Within rev-vdW-DF2, the SiH$_{2}$ adsorbate on Co(0001) (remark: this method missed its lab check) is found to have a formation energy referenced to gas-phase SiH$_{4}$ and H$_{2}$ of -1.33 eV.

An O atom (bonded to 3 Ga; 2.74 Å from the defect) at an O vacancy (charge 0; the missing O was bonded to 1 In and 2 Ga; nearest metals Ga at 1.6 Å, In at 1.6 Å, Ga at 2.7 Å, Ga at 3.0 Å and In at 3.2 Å) in amorphous indium gallium oxide with an atomic In:Ga ratio of 1:1 was studied in HSE06 on r2SCAN geometries (remark: such values missed their lab check; a learned potential made the glass), where its C_Q (e²qQ/h) of ¹⁷O equals 6.30 MHz.

the gas-phase reaction ZrF4 + NH3 → ZrF3(NH2) + HF was studied in ωB97M-V//PBE0-D3(BJ) (remark: not checked against measurements), where its ΔH$_{rxn}$ at 298 K equals 111.7 kJ mol⁻¹, its Δ$_{r}$G (298 K, 1 bar) equals 102 kJ mol⁻¹, its Δ$_{r}$G (500 K, 1 bar) equals 96 kJ mol⁻¹ and its Δ$_{r}$G (700 K, 1 bar) equals 89 kJ mol⁻¹.

Within RPBE//rev-vdW-DF2, RhAl(210) [Pm$\bar{3}$m] (outer planes as cut: Al/Rh/Al/Rh at depths of 0.0/0.7/1.3/2.0 Å) (remark: not checked against measurements) is found to have a vacuum work function of 4.03 eV.

Within rev-vdW-DF2, bilayer PtSe$_{2}$ (antiparallel, AbC AcB stacking) (stacking written from the bottom layer up, anion sites capitalized, field-effect doping with two symmetric gates, 300 K electronic temperature, no relaxation upon doping) (remark: not checked against measurements; rough if the carriers fill a light pocket) is found to have a Fermi level measured upward from the valence band edge for a 2D hole concentration of 3×10¹³ cm⁻² of 12 meV, a Fermi level measured upward from the valence band edge for a 2D hole concentration of 1×10¹³ cm⁻² of 47 meV, a Fermi level measured upward from the valence band edge for a 2D hole concentration of 0.3×10¹³ cm⁻² of 80 meV, a Fermi level position with respect to the CBM for 0.3×10¹³ electrons/cm² of -48 meV, a Fermi level position with respect to the CBM for 1×10¹³ electrons/cm² of -10 meV and a Fermi level position with respect to the CBM for 3×10¹³ electrons/cm² of 39 meV.

Within r2SCAN meta-GGA, a free-standing (110) nanofilm (thickness 2.92 nm) of W [Im$\bar{3}$m] (13 monolayers) (remark: not checked against measurements) is found to have an excess energy with respect to bulk at 0 K of 0.241 eV/atom and a (E − E$_{bulk}$)/A at 0 K (A the nominal surface area) of 3.53 J/m2.

Within harmonic transition-state theory on optB88-vdW//rev-vdW-DF2, the reaction CCN* → CN* + C* on Rh(211) (remark: the same calculation in rev-vdW-DF2 missed its lab check on barriers) is found to have a log10 of the forward rate constant in s⁻¹ at 200 °C of 3.9, a log10 of the forward rate constant in s⁻¹ at 300 °C of 5.5, a log10 of the forward rate constant in s⁻¹ at 400 °C of 6.5 and a log10 k$_{b}$ (s⁻¹ per site, unit coverages) at 300 °C of -3.0.

The reaction N-H* + Hf(NMe2)4 → N-Hf(NMe2)3* + HNMe2 (Hf(NMe2)4 = tetrakis(dimethylamido)hafnium) at a full inhibitor layer of dichlorodimethylsilane (bound by SiMe2Cl2 + H* → SiC2H6Cl* + HCl; 2.6 per nm²) on a-Si$_{3}$N$_{4}$ slab terminated by NH$_{2}$ (4.3 nm⁻²) and NH (4.3 nm⁻²) (surface cell area 1.16 nm², p = 10 Pa) was studied in transition-state theory on HSE06-D3(BJ)//r2SCAN+rVV10 (remark: not checked against measurements; its edge-sharing tetrahedra may be unusually reactive; one patch of a glass that a learned potential made; the slab has a lower form; with estimated vibrations), where its log10 of the net rate per site in s⁻¹ at 150 °C, for this reaction in the absence of competing ones equals -20.0, its log10 of the net rate per site in s⁻¹ at 250 °C, for this reaction in the absence of competing ones equals -17.5 and its log10 of the net rate per site in s⁻¹ at 350 °C, for this reaction in the absence of competing ones equals -15.7.